Calculated properties

Hf1 N2 Ti1 (P4/mmm, tetragonal), (110) facet, 6.6 Å film / DFT (LDA) (remark: doubtful: the k-mesh, or the interpolation on it, may be too coarse) / density of states within about 0.2 eV of the Fermi level: 0.435 states/eV per atom
Ca2N (dicalcium nitride) (R-3m, rhombohedral), (11-20) facet, 5.3 Å film / DFT-PBEsol / density of states within about 0.2 eV of the Fermi level: 0.612 states/eV per atom